First-principles data

Bi2Fe4O9 in Pbam by the RPA on the spins' coupling (on r2SCAN+U's orbitals) -> FM stabilisation energy in the random-phase approximation (RPA) -199 meV per magnetic atom
ordered Rb0.6Li0.4I in Imm2, no. 44 by r2SCAN+rVV10 -> heat of formation -1.57 eV per atom
antifluorite Li2Te (110) in Fm-3m, no. 225 by DFT (r2SCAN) -> surface formation energy 0.35 J/m^2
Fe7Ga in I4/mmm, no. 139 by DFT (r2SCAN) -> cell volume per atom 11.9 A^3/atom